Within RPBE on rescaled r2SCAN geometries, the S–vacancy complex in cubic copper (No. 225) (S next to 12 Cu) (remark: not checked against measurements) is found to have a binding energy of interstitial sulfur to the vacancy excluding ZPE (positive for attraction) of 2.61 eV and an energy released when the vacancy captures an interstitial S atom (positive if exothermic, with r²SCAN zero-point correction) of 2.65 eV.